HSE06-D3(BJ)//r²SCAN+rVV10 predicts that the reaction N-H* + MoO2Cl2 → N-MoOCl2(OH)* on dimerized Si(100)-(2×1) slab bearing one NH₂ per dimer along one side of the row and one H per dimer along the other (supercell area of 1.18 nm²) (remark: r2SCAN+rVV10 missed its lab check on barriers; a spin crossing wasn't calculated; other bonds change too; the saddle may be that of another motion) has a transition-state energy relative to the adsorbed state of 0.59 eV, a transition-state level, with the zero of energy at the separated reactants of -0.76 eV and a largest on-path barrier, referenced to a local minimum along the path of 1.21 eV.
rev-vdW-DF2//r²SCAN+rVV10 predicts that the reaction Hf(OtBu)4 → Hf(OtBu)3* + OtBu* (Hf(OtBu)4 = tetrakis(tert-butoxo)hafnium) on bare NiAl(110) surface (supercell area of 0.92 nm²) (remark: r2SCAN+rVV10 missed its lab check on barriers; crowded by its periodic images; the saddle may be that of another motion) has a transition-state energy relative to the adsorbed state of 1.18 eV and a transition-state level, with the zero of energy at the separated reactants of -0.40 eV.
optB88-vdW//r²SCAN+rVV10 predicts that the reaction HfCp2Cl2 → Hf(C5H5)Cl2* + C5H5* (with further changes of bonds; HfCp2Cl2 = dichlorobis(cyclopentadienyl)hafnium) on OH-terminated disordered RuO₂ layer on Ru(0001) at 3.8 OH/nm², modelling native ruthenium oxide (supercell area of 1.57 nm²) (remark: r2SCAN+rVV10 missed its lab check on barriers; a lower path may exist; includes a rearrangement of the surface; its electronic state is in doubt; one patch of a glass that a learned potential made; other bonds change too) has a transition-state energy relative to the adsorbed state of 0.98 eV.
RPBE//r²SCAN+rVV10 predicts that the reaction Ir(MeCp)(chd) → Ir(chd)* + MeCp* (Ir(MeCp)(chd) = (1,3-cyclohexadiene)(methylcyclopentadienyl)iridium) on clean Ru(0001) surface (supercell area of 1.01 nm²) (remark: r2SCAN+rVV10 missed its lab check on barriers; a higher saddle may lie on the way; crowded by its periodic images; the adsorbed molecule has a nearly broken bond) has a transition-state energy relative to the adsorbed state of -0.49 eV.
RPBE//r²SCAN+rVV10 gives the reaction MoF6 → MoF5* + F* on bare Rh(111) (0.99 nm² cell) (remark: r2SCAN+rVV10 missed its lab check on barriers; its electronic state is in doubt; r2SCAN+rVV10's magnetism here may be an artefact) a transition-state energy relative to the adsorbed state of 1.14 eV and a transition-state level, with the zero of energy at the separated reactants of 1.18 eV.
rev-vdW-DF2//r²SCAN+rVV10 gives the reaction C2H5S2* → C2H5S* + S* at a full inhibitor layer of 1,2-ethanedithiol (bound by ethanedithiol → C2H5S2* + ½ H2; 6.1 per nm²) on clean Cu(111) surface (supercell area of 1.48 nm²) (remark: r2SCAN+rVV10 missed its lab check on layers' densities and losses; a surface atom is also pulled from its site) an activation energy of 1.08 eV.
r²SCAN+rVV10 predicts that the reaction Ru(EtCp)2 → Ru(EtCp)* + EtCp* (Ru(EtCp)2 = bis(ethylcyclopentadienyl)ruthenium) on OH-terminated monoclinic HfO₂(1̄11) (2.3 terminal and 2.3 bridging OH nm⁻²) (supercell area of 1.31 nm²) (remark: this method missed its lab check on barriers) has a transition-state energy relative to the adsorbed state of 2.67 eV and a transition-state level, with the zero of energy at the separated reactants of 1.52 eV.
r²SCAN+rVV10 gives the reaction Ru(PhEt)(Et-chd) → RuC8H12* + C8H10* (and then C8H10 leaves to the gas; Ru(PhEt)(Et-chd) = (1-ethyl-1,4-cyclohexadiene)(ethylbenzene)ruthenium) on a-Ta₂O₅ with a surface OH coverage of 4.7 per nm² (supercell area of 1.27 nm²) (remark: this method missed its lab check on barriers; a lower path may exist; crowded by its periodic images; one patch of a glass that a learned potential made; the saddle may be that of another motion; the slab has a lower form) a transition-state energy relative to the adsorbed state of 1.76 eV and a transition-state level, with the zero of energy at the separated reactants of 0.28 eV.
optB88-vdW//r²SCAN+rVV10 predicts that the reaction MoO2(acac)* + H2 → (MoO2(acac)·H2)* (with its H-H bond parted) on amorphous MoO3 with 4.1 OH per nm² (a model of molybdenum's native oxide), carrying the product of O-H* + MoO2(acac)2 → O-MoO2(acac)* + Hacac (supercell area of 1.46 nm²) (remark: not checked against measurements; from a constrained structure, not a true saddle; one patch of a glass that a learned potential made; the precursor's own reaction is doubtful) has a transition-state energy relative to the adsorbed state of 1.88 eV and a transition-state level, with the zero of energy at the separated reactants of 1.76 eV.
r²SCAN+rVV10 gives the reaction HfCp(OMe)3 → Hf(OMe)3* + C5H5* (HfCp(OMe)3 = (cyclopentadienyl)trimethoxohafnium) on clean TiSi₂(001) with the C54 structure (supercell area of 1.57 nm²) (remark: this method missed its lab check on barriers; a higher saddle may lie on the way; the saddle may be that of another motion; the slab has a lower form) a transition-state energy relative to the adsorbed state of 0.69 eV and a transition-state level, with the zero of energy at the separated reactants of -2.85 eV.
HSE06-D3(BJ)//r²SCAN+rVV10 predicts that the reaction Ru(cymene)(chd·H)* + H2 → RuH(cymene)* + chd·H2 on a-TiO₂ (4.1 OH nm⁻²) bearing O-Ru(cymene)(chd·H)* from O-H* + Ru(cymene)(chd) → O-Ru(cymene)(chd·H)* (supercell area of 1.46 nm²) (remark: not checked against measurements; a lower path may exist; an approximate top, which may be no true saddle; one patch of a glass that a learned potential made) has a transition-state energy relative to the adsorbed state of 0.98 eV and a transition-state level, with the zero of energy at the separated reactants of 0.87 eV.
optB88-vdW//r²SCAN+rVV10 gives the reaction Ru(acac)(CO)2* + H2 → RuH(CO)2* + Hacac on methylated amorphous SiO2 (a model of SiOCH), with 2.8 Si-CH3 and 1.4 OH per nm², carrying the product of O-H* + Ru(acac)2(CO)2 → O-Ru(acac)(CO)2* + Hacac (1.45 nm² cell) (remark: not checked against measurements; one patch of a glass that a learned potential made; the slab may have a lower form) a transition-state energy relative to the adsorbed state of 0.86 eV, a transition-state level, with the zero of energy at the separated reactants of 0.49 eV, a final-state energy with products adsorbed, relative to reactants at infinite separation of -0.61 eV, a reaction energy from the separated reactants to the separated products of 0.97 eV, a net reaction energy with reactants and products at infinite separation and the surface annealed of 0.81 eV and a desorption energy E_des of the gas-phase product of 1.59 eV.
RPBE//r²SCAN+rVV10 gives the reaction Ru(cymene)(chd) → Ru(chd)* + cymene* (Ru(cymene)(chd) = (1,3-cyclohexadiene)(p-cymene)ruthenium) on clean Pt(111) surface (supercell area of 1.07 nm²) (remark: r2SCAN+rVV10 missed its lab check on barriers; crowded by its periodic images; from a constrained structure, not a true saddle; its electronic state is in doubt; the adsorbed molecule has a nearly broken bond) a transition-state energy relative to the adsorbed state of 0.08 eV.
r²SCAN+rVV10 predicts that the reaction Ru(EtCp)2 → Ru(EtCp)* + EtCp* (with further changes of bonds, opening one of the surface's Si-Ge bonds; Ru(EtCp)2 = bis(ethylcyclopentadienyl)ruthenium) on Si₀.₅Ge₀.₅(100) surface with each dimer's Si bearing OH and its Ge bearing H, on alternate sides of the dimer row (supercell area of 1.22 nm²) (remark: this method missed its lab check on barriers; a higher saddle may lie on the way; one random arrangement of the alloy) has a transition-state energy relative to the adsorbed state of 3.41 eV and a transition-state level, with the zero of energy at the separated reactants of 2.42 eV.
optB88-vdW//r²SCAN+rVV10 predicts that the reaction Ru(tmm)(CO)3 → Ru(tmm)(CO)2* + CO* (Ru(tmm)(CO)3 = tricarbonyl(trimethylenemethane)ruthenium) at a full inhibitor layer of isopropanol (bound by iPrOH → C3H7O* + ½ H2; 5.0 per nm²), less one molecule per cell, on bare TiN(100) (1.78 nm² cell) (remark: not checked against measurements; from a constrained structure, not a true saddle; its electronic state is in doubt; the top may be a constrained point on the way into the layer) has a transition-state energy relative to the adsorbed state of 1.42 eV.
optB88-vdW//r²SCAN+rVV10 gives the reaction MoO2Br* + H2 → (MoO2Br·H2)* (with its H-H bond parted) on hydroxylated monoclinic ZrO₂ (1̄11) surface, 4.5 bridging OH/nm², with the reaction product of O-H* + MoO₂Br₂ → O-MoO₂Br* + HBr (supercell area of 1.33 nm²) (remark: not checked against measurements) a transition-state energy relative to the adsorbed state of 1.81 eV and a transition-state level, with the zero of energy at the separated reactants of 1.63 eV.